DFT (r2SCAN) predicts that Ta at the Σ7 (111) twist grain boundary in fcc Cu (0.86 solute atoms per nm²) (remark: this method missed its lab check) has a segregation energy at the most stable site, relative to the most stable site in bulk Cu (negative = bound) of -0.34 eV. DFT (r2SCAN) gives Ti interface diffusion at the Cu(111) ∥ TaN(0001) CSL interface (WC-type TaN, N termination) (matched at 4:3 surface cells, rotated by 30°, TaN strained by -0.6% and -0.6%) (remark: this method missed its lab check; an idealized interface; may depend on the cell's width) an E_seg relative to the most stable bulk Cu site (negative = bound) of -3.12 eV. RPBE gives Cl diffusion along the coincidence interface of Cu(111) with Ta-terminated trigonal Ta2N(0001) (matched at 13:9 surface cells, rotated by 13.9°, Ta2N strained by -1.2% and -1.2%) (remark: the same calculation in r2SCAN missed its lab check; an idealized interface) an E_seg relative to the most stable bulk Cu site (negative = bound) of -0.85 eV. DFT (PBEsol) gives C diffusion along the coincidence interface of Cu(111) with N-terminated wurtzite AlN(000-1) (matched at 13:9 surface cells, rotated by 13.9°, AlN strained by -2.2% and -2.2%) (remark: the same calculation in r2SCAN missed its lab check; an idealized interface; the cell's two interfaces act on each other across the thin layer) an E_seg relative to the most stable bulk Cu site (negative = bound) of -0.57 eV.